{"compound": "SSb₆Sc₂SeTe₁₀", "system": "nanosheet", "method": "PBE", "remark": "doubtful", "electron affinity [eV]": 4.02}
{"compound": "PbS", "system": "slab model of the (110) surface, about 8 Å thick, with Zn for the outermost Pb", "method": "rev-vdW-DF2", "electron affinity [eV]": 5.32}
{"compound": "CdMgSSe", "space_group": "P3m1, trigonal", "system": "(11-20) face, 10.4 Å film", "method": "MS2", "electron affinity [eV]": 3.68}
{"compound": "GaP", "system": "slab model of the (11-20) surface, about 8 Å thick, with N for the outermost P", "method": "HSE06@PBE", "electron affinity [eV]": 3.96}
{"compound": "Cd₄PbS₅", "space_group": "C2/m, monoclinic", "system": "(010) face, 7.8 Å film", "method": "PBE0@PBE", "electron affinity [eV]": 3.59}
{"compound": "GaInSSe", "space_group": "R3m, rhombohedral", "system": "nanosheet, 2 layers", "method": "r2SCAN+D4", "remark": "doubtful", "electron affinity [eV]": 3.88}
{"compound": "Ga₂NP", "space_group": "P3m1, trigonal", "system": "(11-20) face, 5.3 Å film", "method": "PW91", "electron affinity [eV]": 4.37}
{"compound": "In3P2Sb", "space_group": "Imm2", "system": "(010) surface, 19.3 Å film", "method": "PBEsol+D3(BJ)", "electron affinity [eV]": 4.01}
{"compound": "ordered CdS₀.₅Se₀.₅", "space_group": "P3m1, trigonal", "system": "(11-20) face, 6.3 Å film", "method": "PBE+D3(BJ)", "electron affinity [eV]": 3.98}
{"compound": "BN", "space_group": "P-6m2, hexagonal", "system": "nanosheet, 2 layers", "experiment": "BN (cubic, F-43m): electron affinity = -0.3 eV", "method": "HSE06@PBE", "remark": "doubtful", "electron affinity [eV]": 0.97}
{"compound": "P₂Pd₃S₈", "space_group": "P-3m1, trigonal", "system": "nanosheet, 2 layers", "method": "LDA", "electron affinity [eV]": 4.76}
{"compound": "Cd₅HgS₆", "space_group": "Cm, monoclinic", "system": "(010) face, 18.9 Å film", "method": "PBE0@PBE", "electron affinity [eV]": 4.22}
{"compound": "2H-SSeW", "space_group": "P6₃mc, hexagonal", "system": "nanosheet, 3 layers", "method": "r2SCAN+rVV10", "remark": "doubtful", "electron affinity [eV]": 5.34}
{"compound": "HfZrS4", "space_group": "P2/m", "system": "sheet, 2 layers", "method": "PBEsol", "electron affinity [eV]": 5.41}
{"compound": "Pt₂Se₃Te₃Zr", "space_group": "Cm, monoclinic", "system": "nanosheet, 1 layer", "method": "r2SCAN+D3(BJ)", "remark": "doubtful", "electron affinity [eV]": 4.45}
{"compound": "As₂CaGa₂", "space_group": "R-3m, rhombohedral", "system": "(11-20) face, 8.1 Å film", "method": "PBEsol", "electron affinity [eV]": 3.52}